[PBEsol on HSE06 geometries] wurtzite zinc monoxide, C_O center, charge +1, spin 3/2, about C3v symmetry, nucleus: Zn with 3 O at 1.93 to 1.94 Å and 1 C at 2.14 Å, 2.14 Å from the atom with the most spin, mean of 3 alike (remark: this charge is never the stable one; the isotropic part lacks core polarization): ⁶⁷Zn isotropic hyperfine interaction A_iso = 3.62 MHz, axial component (A∥ − A_iso)/2 of the ⁶⁷Zn hyperfine tensor = 4.44 MHz
[DD-PBE0 on HSE06 geometries] InGaZnO4 (P2/m), Mg on Zn's site next to Zn on Ga's site, Ga and Zn ordered in rows, charge 0, spin 1/2, about C1 symmetry, nucleus: Zn with 4 O at 1.94 to 1.99 Å, part of the defect, 2.54 Å from the atom with the most spin (remark: the isotropic part lacks core polarization): ⁶⁷Zn isotropic hyperfine interaction A_iso = -18.8 MHz, axial component (A∥ − A_iso)/2 of the ⁶⁷Zn hyperfine tensor = 2.05 MHz
[PBEsol on HSE06 geometries] diamond cubic elemental silicon, Zn_Si–Sn_Si complex, charge -1, spin 1/2, about C3v symmetry, nucleus: Zn with 3 Si at 2.33 to 2.34 Å and 1 Sn at 2.66 Å, part of the defect, 2.66 Å from the atom with the most spin (remark: the isotropic part lacks core polarization): ⁶⁷Zn isotropic hyperfine interaction A_iso = 15.9 MHz, axial component (A∥ − A_iso)/2 of the ⁶⁷Zn hyperfine tensor = 8.49 MHz